monoclinic yttrium hafnium zirconium phosphide (YHfZr2P4) (P2/m) by DFT (r2SCAN) -> ħω_p 5.01 eV, rms Fermi velocity ⟨v_F²⟩^(1/2) 6.82 ×10⁵ m/s, λ × ρ0 14.2 ×10⁻¹⁶ Ω m², lowest free-carrier plasma energy 4.85 eV, maximum Drude plasma frequency 5.12 eV, ρλ product along the best axis 13.7 ×10⁻¹⁶ Ω m²
monoclinic CrS2Sb (Pc) by r2SCAN+rVV10 -> ħω_p 4.28 eV, rms Fermi velocity ⟨v_F²⟩^(1/2) 10.2 ×10⁵ m/s, λ × ρ0 28.9 ×10⁻¹⁶ Ω m², lowest free-carrier plasma energy 0.73 eV, maximum Drude plasma frequency 5.44 eV, ρλ product along the best axis 19.4 ×10⁻¹⁶ Ω m²
tetragonal Sc-Zr-Ga compound Sc4ZrGa5 (P4/mmm) by DFT (r2SCAN) -> ħω_p 4.19 eV, rms Fermi velocity ⟨v_F²⟩^(1/2) 4.53 ×10⁵ m/s, λ × ρ0 15.3 ×10⁻¹⁶ Ω m², lowest free-carrier plasma energy 3.12 eV, maximum Drude plasma frequency 4.63 eV, ρλ product along the best axis 12.4 ×10⁻¹⁶ Ω m²
rhombohedral Sc-Pd-In-Sn compound Sc2Pd4InSn (R-3m) by DFT (r2SCAN) -> ħω_p 4.76 eV, rms Fermi velocity ⟨v_F²⟩^(1/2) 5.70 ×10⁵ m/s, λ × ρ0 13.0 ×10⁻¹⁶ Ω m², lowest free-carrier plasma energy 4.41 eV, maximum Drude plasma frequency 4.92 eV, ρλ product along the best axis 12.1 ×10⁻¹⁶ Ω m²